First-principles data

Formula & Symmetry & System & Functional & Remark & Enthalpy of formation [eV per atom] \\
\hline
ScTa2Ru & Immm & - & MACE-MPA-0 (machine-learned potential) & - & -0.3 \\
CuAgZn4Al2Se8 & Cm & - & DFT (r2SCAN) & - & -0.7 \\
LaOH & F-43m & - & hybrid DFT (HSE06) & - & -2.3 \\
InGa2AlSe6 & C2/c & - & DFT (LDA) & - & -0.6 \\
ScAsTe & P4/nmm & - & PET-MAD-S 1.6 (machine-learned potential) & - & -1.1 \\
K2CN2 & C2/m & - & PET-MAD-S 1.6 (machine-learned potential) & - & -0.6 \\
K2NaCrH6 & Fm-3m & - & GAM & doubtful: it includes the strain energy of another functional's geometry & -0.1 \\
VFe4S4 & I4/m & - & DFT (r2SCAN) & doubtful: it includes the strain energy of another functional's geometry & -0.3 \\
Ca3AlO & Pm-3m & - & DFT (PBEsol) & - & -1.3 \\
Pt4S3Se5 & Cm & sheet, 1 layer & SevenNet-0 (machine-learned potential) & doubtful: it includes the strain energy of another functional's geometry & -0.3 \\
HfTaNbWC4 & Cm & - & hybrid DFT (HSE06) & - & -0.6 \\
InGaAl3Sb5 & Imm2 & - & r2SCAN+SOC & doubtful: it includes the strain energy of another functional's geometry & -0.2 \\
Rb3LuSc2Po6 & C2/m & - & hybrid DFT (HSE06) & - & -1.2 \\
Zr4TaS10 & C2/m & two-dimensional structure, thickness 1 layer & DFT (LDA) & doubtful: it includes the strain energy of another functional's geometry & -1.6 \\
Co2NiPtB4 & Cm & - & hybrid DFT (HSE06) & - & 0.0 \\
Hf2TaNi & P4/mmm & - & PET-OMat-S (machine-learned potential) & - & -0.2 \\